DFT results

[r2SCAN+rVV10//rev-vdW-DF2] atomic Ni adsorbed on Ni/Si-terminated NiSi(111) (remark: the same calculation in rev-vdW-DF2 missed its lab check): formation energy relative to Ni(s) = -0.51 eV
[DFT-HSE06] (N2)_i in amorphous In–Ga–Zn–O (In:Ga:Zn = 2:1:1), void-adjacent site where it sits as molecular N2 in charge state 0, neither N bonded to a metal, E_F at the CBM, relative to N2 gas (remark: a learned potential made the glass; not checked against measurements; without dispersion; one site in one model): defect formation energy, q = 0 = 0.18 eV
[DD-PBE0] F_O defect in amorphous InGaZnO4, site: O, original coordination: 2 Ga (1.83, 1.85 Å) + 1 Zn (1.96 Å), Fermi level: CBM, reference states: ½F2 and ½O2 (remark: a learned potential made the glass; not checked against measurements; one site in one model): defect formation energy, q = +1 = 0.18 eV
[RPBE//rev-vdW-DF2] Al(CH2CHCH2) adsorbed on Al/Rh-terminated RhAl(110) (remark: the same calculation in rev-vdW-DF2 missed its lab check): formation energy referenced to solid Al and gas-phase CH4 and H2 = 2.47 eV